{"formula": "SF4 adsorbed on H-terminated Si(100)-(2×1) with one H per dimer atom", "case": "adsorbed without dissociation, 0.85/nm²", "xc": "ωB97M-V//r2SCAN+rVV10", "remark": "not checked against measurements; at best metastable, as a reacted form is lower in r2SCAN+rVV10", "adsorption energy (negative if bound) [eV]": -0.30}
{"formula": "(2,4-dimethylpentadienyl)(ethylcyclopentadienyl)ruthenium adsorbed on bare θ-TaN(0001), ending in Ta", "case": "coverage 1.12 per nm², intact", "xc": "rev-vdW-DF2", "remark": "the same calculation in r2SCAN+rVV10 missed its lab check; partly dissociated, with a bond stretched by over 18%; the surface is metastable, as it has a lower form; at best metastable, as a reacted form is lower in r2SCAN+rVV10", "adsorption energy (negative if bound) [eV]": -4.87}
{"formula": "TiCl4 adsorbed on hydroxylated wurtzite ZnO(0001) with 5.6 bridging OH per nm²", "case": "adsorbed without dissociation, 0.92/nm²", "xc": "r2SCAN+rVV10", "remark": "not checked against measurements; the slab has an unscreened polarization field; a bond of the surface opens", "adsorption energy (negative if bound) [eV]": -3.79}
{"formula": "CH3 coadsorbed with EtCp on Ru(0001) (EtCp preadsorbed at 1.9 nm⁻²)", "case": "surface cell area 1.59 nm²", "xc": "optB88-vdW//rev-vdW-DF2", "remark": "the same calculation in rev-vdW-DF2 missed its lab check on clean surfaces", "adsorption energy (negative if bound) [eV]": -2.13}
{"formula": "AlCl3/m-HfO2(-111), hydroxylated (terminal OH: 2.3 nm⁻², bridging OH: 2.3 nm⁻², H2O: 2.3 nm⁻²)", "case": "adsorbed without dissociation, 0.76/nm²", "xc": "RPA+rSE@PBEsol//r2SCAN+rVV10", "remark": "not checked against measurements; counts from the monomer, though the vapour can be largely dimers; a bond of the surface opens", "adsorption energy (negative if bound) [eV]": -2.81}
{"formula": "HF adsorbed on Si-terminated tetragonal MoSi2(112)", "xc": "r2SCAN+rVV10//rev-vdW-DF2", "remark": "the same calculation in rev-vdW-DF2 missed its lab check", "adsorption energy (negative if bound) [eV]": -0.30}
{"formula": "BuOH adsorbed on hydroxylated α-Al2O3(0001), with 15.3 bridging OH per nm²", "case": "adsorbed without dissociation, 0.73/nm²", "xc": "ωB97M-V//r2SCAN+rVV10", "remark": "not checked against measurements", "adsorption energy (negative if bound) [eV]": -0.94}
{"formula": "acetylacetone (enol) adsorbed on TiN(111), with a full layer of O in the places of the next N, and H on one O in three", "case": "adsorbed without dissociation, 1.08/nm²", "xc": "vdW-DF2", "remark": "not checked against measurements; an idealized termination", "adsorption energy (negative if bound) [eV]": -0.94}
{"formula": "CH3I* on Si-terminated C54-TiSi2(111)", "xc": "optB88-vdW//rev-vdW-DF2", "remark": "the same calculation in rev-vdW-DF2 missed its lab check", "adsorption energy (negative if bound) [eV]": -0.58, "formation energy (against CH4(g), HI(g) and H2(g)) [eV]": 0.05}
{"formula": "Ta(N(CH3)2)5 adsorbed on Si-terminated TaSi2(10-12)", "xc": "r2SCAN+rVV10//rev-vdW-DF2", "remark": "the same calculation in rev-vdW-DF2 missed its lab check", "adsorption energy (negative if bound) [eV]": -1.02, "formation energy (against Ta(s), CH4(g), NH3(g) and H2(g)) [eV]": 8.62}
{"formula": "InMe3 adsorbed on amorphous SiO2 with 2.1 OSiMe3 and 2.1 OH per nm²", "case": "coverage 0.69 per nm², intact", "xc": "HSE06-D3//r2SCAN+rVV10", "remark": "not checked against measurements; distant slab atoms move, so it may depend on the cell's size; one small patch, and a learned potential made the glass; the surface is metastable, as it has a lower form", "adsorption energy (negative if bound) [eV]": -0.87}
{"formula": "HBr on the (111) face of fluorinated bixbyite Y2O3 with 3.1 bridging F/nm²", "case": "adsorbed without dissociation, 0.52/nm²", "xc": "rev-vdW-DF2//r2SCAN+rVV10", "remark": "not checked against measurements; at best metastable, as a reacted form is lower in r2SCAN+rVV10", "adsorption energy (negative if bound) [eV]": -0.38}
{"formula": "AlMe3 adsorbed on bare tetragonal SrTiO3(001), SrO-ended", "case": "coverage 0.83 per nm², intact", "xc": "rev-vdW-DF2//r2SCAN+rVV10", "remark": "not checked against measurements; the real surface's reconstruction is left out; counts from the monomer, though the vapour can be largely dimers", "adsorption energy (negative if bound) [eV]": -2.81}
{"formula": "CN on clean Cu(111)", "case": "adsorbed without dissociation, 1.14/nm²", "xc": "vdW-DF2", "remark": "the same calculation in r2SCAN+rVV10 missed its lab check", "adsorption energy (negative if bound) [eV]": -3.27}
{"formula": "atomic Cl on I-precovered Ir(111) (5.8 I/nm²)", "case": "surface cell area 1.03 nm²", "xc": "r2SCAN+rVV10//rev-vdW-DF2", "remark": "the same calculation in rev-vdW-DF2 missed its lab check on clean surfaces", "adsorption energy (negative if bound) [eV]": -3.21, "change in adsorption energy from the clean surface (positive if weaker) [eV]": 0.19}
{"formula": "H2O on hydroxylated anatase TiO2(001) with 4.7 terminal OH per nm²", "case": "adsorbed without dissociation, 0.78/nm²", "xc": "RPA+rSE@PBEsol//r2SCAN+rVV10", "remark": "not checked against measurements; the real surface's reconstruction is left out", "adsorption energy (negative if bound) [eV]": -0.67}
{"formula": "SiBr4 adsorbed on bare NiAl(110)", "case": "coverage 1.08 per nm², intact", "xc": "r2SCAN+rVV10", "remark": "this method missed its lab check; at best metastable, as a reacted form is lower in r2SCAN+rVV10", "adsorption energy (negative if bound) [eV]": -0.47}
{"formula": "CH3 adsorbed on (111)-oriented, Al/Sc-terminated Al3Sc after prior adsorption of 9.5 C atoms per nm²", "case": "surface cell area 1.16 nm²", "xc": "r2SCAN+rVV10//rev-vdW-DF2", "remark": "the same calculation in rev-vdW-DF2 missed its lab check on clean surfaces; the surface itself rearranges; the layer rearranges into a lower form than its reference; an adsorbed state may be short-lived; may include a further rebuilding of the surface", "adsorption energy (negative if bound) [eV]": -2.13, "change in adsorption energy from the clean surface (positive if weaker) [eV]": -0.06}
{"formula": "AlI3 adsorbed on Al/Ir-terminated IrAl(110) precovered with 7.8 Cl per nm²", "case": "1.02 nm² cell", "xc": "r2SCAN+rVV10//rev-vdW-DF2", "remark": "the same calculation in rev-vdW-DF2 missed its lab check on clean surfaces; the layer rearranges into a higher form than its reference, and a lower one may exist", "adsorption energy (negative if bound) [eV]": -0.96}
{"formula": "CO2 adsorbed on Mo(110) already carrying 10.7 CO adsorbates per square nanometre", "case": "surface cell area 1.12 nm²", "xc": "r2SCAN+rVV10//rev-vdW-DF2", "remark": "the same calculation in rev-vdW-DF2 missed its lab check on clean surfaces", "adsorption energy (negative if bound) [eV]": -0.17}
{"formula": "SiCl4 adsorbed on Cl-terminated Ge(111), with one Cl on each top Ge atom", "case": "adsorbed without dissociation, 0.80/nm²", "xc": "ωB97M-V//r2SCAN+rVV10", "remark": "not checked against measurements", "adsorption energy (negative if bound) [eV]": -0.33}
{"formula": "RuO4 on Al-terminated RuAl(100) with a preadsorbed CH3 density of 2.8 × 10¹⁴ cm⁻²", "case": "surface cell area 1.07 nm²", "xc": "rev-vdW-DF2", "remark": "this method missed its lab check on clean surfaces; the surface itself rearranges", "adsorption energy (negative if bound) [eV]": -7.76, "change in adsorption energy from the clean surface (positive if weaker) [eV]": 0.11}
{"formula": "TiCl4 adsorbed on fluorinated rutile SnO2(110), with 4.7 terminal F and 4.7 bridging F per nm²", "case": "coverage 0.78 per nm², intact", "xc": "rev-vdW-DF2//r2SCAN+rVV10", "remark": "not checked against measurements; the gap nearly closes, so it's sensitive to the cell and method; depends on the slab's thickness", "adsorption energy (negative if bound) [eV]": -0.31}
{"formula": "PH3/monolayer WS2, freestanding", "case": "adsorbed without dissociation, 0.72/nm²", "xc": "r2SCAN+rVV10", "remark": "not checked against measurements", "adsorption energy (negative if bound) [eV]": -0.17}
{"formula": "MoCl5 on clean InP(110)", "case": "adsorbed without dissociation, 0.68/nm²", "xc": "HSE06-D3//r2SCAN+rVV10", "remark": "the same calculation in r2SCAN+rVV10 missed its lab check; partly dissociated, with a bond stretched by over 18%", "adsorption energy (negative if bound) [eV]": -2.91}
{"formula": "HfCl4 adsorbed on hydroxylated hexagonal La2O3(0001), with 10.0 OH per nm²", "case": "coverage 0.83 per nm², intact", "xc": "RPA+rSE@PBEsol//r2SCAN+rVV10", "remark": "not checked against measurements; one of several forms of this termination; the surface is metastable, as it has a lower form; a bond of the surface opens", "adsorption energy (negative if bound) [eV]": -3.87}
{"formula": "SiBr4 adsorbate on NbSi2(10-12), Si-terminated", "xc": "r2SCAN+rVV10//rev-vdW-DF2", "remark": "the same calculation in rev-vdW-DF2 missed its lab check", "adsorption energy (negative if bound) [eV]": -0.51, "formation energy (against HBr(g), SiH4(g) and H2(g)) [eV]": -3.65}
{"formula": "RuO4 adsorbed on NH2/NH3-terminated AlN(0001), 3 NH2 and 1 NH3 per 4 top Al atoms", "case": "adsorbed without dissociation, 1.00/nm²", "xc": "HSE06-D3//r2SCAN+rVV10", "remark": "not checked against measurements; the gap nearly closes, so it's sensitive to the cell and method; the slab has an unscreened polarization field", "adsorption energy (negative if bound) [eV]": -0.40}
{"formula": "XeF2 at the β-Si3N4(0001) surface with F and NH densities of 6.0 and 6.0 per nm²", "case": "adsorbed without dissociation, 0.67/nm²", "xc": "RPBE-D3//r2SCAN+rVV10", "remark": "not checked against measurements; at best metastable, as a reacted form is lower in r2SCAN+rVV10", "adsorption energy (negative if bound) [eV]": -0.34}